According to GFN1-xTB (tight binding), Al4As3Sb [R3m, no. 160] (in the Ga4As3Sb lattice) (remark: without LO-TO splitting) has an ω_max(Γ) of 330 cm-1.

According to GGA-PBEsol, Al4P2AsSb [Amm2, no. 38] (biaxial ε_∥ = -0.75%, (001) plane) has an average volume per atom of 22.9 A^3/atom.

At the r2SCAN+SOC level, Zn3AgCu2 [P4/mmm, no. 123] shows a computed energy gap of 0.00 eV.

At the r²SCAN level, Ca8SnGeP2 [I4/mmm, no. 139] (at a pressure of 2 GPa) (remark: without LO-TO splitting) shows an ω_max(Γ) of 239 cm-1.

According to r²SCAN, LiTaIrAl [F-43m, no. 216] (biaxial ε_∥ = +1.5%, (001) plane) has a strain energy of 5.566 meV atom⁻¹ and a mean in-plane stress (negative in compression) of 4.101 GPa.

According to r²SCAN, CuGa7 [Fm-3m, no. 225] (in the AgGa7 lattice) has a DOS within ~0.2 eV of E_F of 0.319 states/eV per atom.

At the r²SCAN level, AgGaSe2O8 [C2/m] (-3% biaxial strain in the (001) plane) shows a unit-cell parameter a of 7.903 angstrom, a lattice parameter b of 5.240 angstrom, a length of lattice vector c of 7.453 angstrom, a mass per unit volume of 5.000 g/cm3, an average distance from each atom to its closest neighbor of 1.729 angstrom and a minimum distance from Se to its nearest neighbors of 1.610 angstrom.

According to optB88-vdW, Sc2GaAlN4 [P4/mmm, no. 123] (at a pressure of 4.5 GPa) has a computed minimum vertical band gap of 0.868 eV.